DFT results

Compound; Case; Method; Remark; Electronic energy of the fifth transition state relative to the separated reactants (H transfer) [kJ/mol]
hydrolytic cleavage of the silicon–nitrogen bond of the SiCN model compound Si(NH2)3-NHSi(CH3)3 facilitated by aqueous H3PO4; 3 further explicit waters, etchant at 1 mol/L, associative path; ωB97M-V/SMD//B3LYP-D4; "this method missed its lab check; the vibrations don't confirm a saddle"; -109.0